Simulation summary

Within HSE06 on r²SCAN geometries, an O atom (bonded to 2 Ga and 1 Zn; 2.72 Å from the defect) at interstitial H (charge +1; as a hydroxyl; nearest metals In at 2.4 Å, In at 2.6 Å, Ga at 2.9 Å, Ga at 3.0 Å and Zn at 3.2 Å) in amorphous InGaZnO4 of low density (5.24 g/cm³) (remark: such values missed their lab check; a learned potential made the glass) is found to have a ¹⁷O quadrupole coupling C_Q (eQV_zz/h) of 5.61 MHz.